Crystal; System; Method; Remark; Result
GeSe with an amorphous structure; reaction Ge-Ge + HCl → Ge-Cl + H-Ge of one molecule with one Ge-Ge bond, at one 2.6 Å bond picked for a low transition state, with the attacked Ge bonded to 3 Se and 1 Ge, and the leaving Ge to 2 Se and 1 Ge at angles of 92° and 93° to the bond; r2SCAN on r2SCAN+rVV10 geometries; "barely checked against measurements; a learned potential made the glass; probably about 0.2 eV too low, to judge by coupled cluster on molecules; the highest of 2 saddles; the attacked bond doesn't fully break"; "transition-state energy relative to the gas-phase molecule and pristine glass 0.99 eV; barrier height from the molecule's lowest-energy configuration adjacent to the bond 0.67 eV"
standard-density a-SiO2 network prepared by the bond-switch technique; reaction Si-O + H2 → Si-H + H-O of one molecule with one Si-O bond, at one 1.62 Å bond picked for a low transition state, with the attacked Si bonded to 4 O, and the leaving O to 2 Si at an angle of 122° to the bond; r2SCAN on r2SCAN+rVV10 geometries; "barely checked against measurements; the glass is a bond-switching model; probably about 0.2 eV too low, to judge by coupled cluster on molecules; the attacked bond doesn't fully break"; "transition-state energy relative to the gas-phase molecule and pristine glass 1.95 eV; barrier height from the molecule's lowest-energy configuration adjacent to the bond 1.98 eV"
β-Si3N4(0001) with 6.0 NH2 and 6.0 NH per nm²; "reaction N-SiH(NMe2)2* + NH2 → N-SiH(NH2)(NMe2)* + NMe2 (ligand's substitution by a radical; following N-H* + SiH(NMe2)3 → N-SiH(NMe2)2* + HNMe2; the grafted Si is bonded to one NH of the surface), 1.50 nm² cell"; HSE06-D3(BJ)//r2SCAN+rVV10 with a CCSD(T) cluster correction; "not checked against measurements; a barrierless path may exist"; "apparent activation energy (TS relative to the separated reactants) 0.17 eV; E_b,rev referenced to the adsorbed products 1.05 eV"
amorphous SiOCN with 11% H (modelled as Si40O40N18C10H14); reaction Si-C + CH3OH → Si-OCH3 + H-C of one molecule with one Si-C bond, at one 1.88 Å bond picked as typical, with the attacked Si bonded to 2 O, 1 N and 1 C, and the leaving C to 2 H and 2 Si at angles of 106°, 106° and 129° to the bond; rev-vdW-DF2 on r2SCAN+rVV10 geometries; "barely checked against measurements; the glass is a bond-switching model; probably about 0.2 eV too low, to judge by coupled cluster on molecules"; "transition-state energy relative to the gas-phase molecule and pristine glass 1.98 eV; barrier height from the molecule's lowest-energy configuration adjacent to the bond 1.84 eV"